According to HSE06 hybrid DFT, CsRbHgTe (P4₂22, No. 93) has an energy relative to the F-43m order of -3.762 meV/atom.
At the DFT-LDA level, Sc₆AlGaO (P4/nmm, No. 129) (remark: doubtful: it includes the strain energy of another functional's geometry) shows an energy relative to the F-43m order of -0.126 meV/atom.
At the rev-vdW-DF2 level, TaNbWMo (P4₂22, No. 93) (remark: doubtful: it includes the strain energy of another functional's geometry) shows an energy relative to the F-43m order of -1.457 meV/atom.
According to r2SCAN meta-GGA, HfCoPdIn (P-43m) (remark: doubtful: it includes the strain energy of another functional's geometry) has an energy relative to the F-43m order of -32.17 meV/atom.
According to HSE06 hybrid DFT, BaSrZrTaO₆ (P4₂/mmc, No. 131) (remark: doubtful: it includes the strain energy of another functional's geometry) has an energy relative to the F-43m order of -2.261 meV/atom.
At the MACE-MPA-0 (machine-learned potential) level, MgScRhPt (P4/nmm) shows an energy relative to the F-43m order of 1.458 meV/atom.
At the HSEsol level, PdAgZnAl (P-43m) (remark: doubtful: it includes the strain energy of another functional's geometry) shows an energy relative to the F-43m order of -10.29 meV/atom.
At the PET-OMat-S (machine-learned potential) level, CsRbSnI₆ (P4₂/mmc, No. 131) (remark: doubtful) shows an energy relative to the F-43m order of -0.184 meV/atom.
At the HSE06 hybrid DFT level, TiCoNiAl (P4₂/mmc, No. 131) (remark: doubtful: it includes the strain energy of another functional's geometry) shows an energy relative to the F-43m order of 356.1 meV/atom.
According to TM, MgHfPtZn (P4₂/mmc, No. 131) (remark: doubtful: it includes the strain energy of another functional's geometry) has an energy relative to the F-43m order of 30.12 meV/atom.
According to TM, ScNbMnFe (P-43m) (remark: doubtful: it includes the strain energy of another functional's geometry) has an energy relative to the F-43m order of -24.29 meV/atom.
According to DFT (PBEsol), WMnFeGa (P-43m, No. 215) has an energy relative to the F-43m order of 25.67 meV/atom.
At the HSE06 hybrid DFT level, NaPrRuH6 (P4/nmm) (remark: doubtful: it includes the strain energy of another functional's geometry) shows an energy relative to the F-43m order of 33.47 meV/atom.
According to r2SCAN+SOC, HfIrSb (P-42m, No. 111) (remark: doubtful: it includes the strain energy of another functional's geometry) has an energy relative to the F-43m order of 279.8 meV/atom.
According to r2SCAN meta-GGA, LiNbCoAl (P4/nmm, No. 129) (remark: doubtful: a missing or small moment may come from starting with too little spin, or none) has an energy relative to the F-43m order of 253.2 meV/atom.
According to RPA@r2SCAN, TaTcIrAl (P4/nmm, No. 129) has an energy relative to the F-43m order of 15.14 meV/atom.